formula & symmetry & method & result & experiment \\
\hline
Ba3Cu2Er2O10Pt & C2/m & HSE & electronic permittivity 4.35; refractive index 2.09; birefringence 0.159; reflectance below the gap 0.124; electronic polarisability 32.1 Å³ per formula unit & - \\
scheelite-type NaO4Tc & - & r²SCAN & electronic permittivity 3.06; ionic permittivity 4.39; refractive index 1.75; birefringence 0.070; reflectance below the gap 0.074; electronic polarisability 7.96 Å³ per formula unit & - \\
ilmenite NiO3Ti & - & HSE & electronic permittivity 5.14; refractive index 2.27; birefringence 0.151; reflectance below the gap 0.150; electronic polarisability 7.01 Å³ per formula unit & - \\
tetragonal CaTiO3 & I4/mcm & HSE & electronic permittivity 5.05; refractive index 2.25; birefringence 0.012; reflectance below the gap 0.148; electronic polarisability 7.67 Å³ per formula unit & CaTiO3 (Pnma): electronic permittivity = 6 (from n squared); CaTiO3 (perovskite, Pnma): refractive index = 2.38 (at 589 nm, single value); CaTiO3 (perovskite, orthorhombic, Pnma): size of the birefringence = 0.002 (single crystal, at 589 nm) \\